First-principles data

| formula | case | theory | remark | transition level above valence band (+1/0) [eV] | transition level below conduction band (+1/0) [eV] | transition level above valence band (0/-1) [eV] | transition level below conduction band (0/-1) [eV] |
|---|---|---|---|---|---|---|---|
| B3 AlAs | Sn-for-As substitution | DFT-HSE06 | not checked against measurements | 0.30 | 1.79 | 0.82 | 1.27 |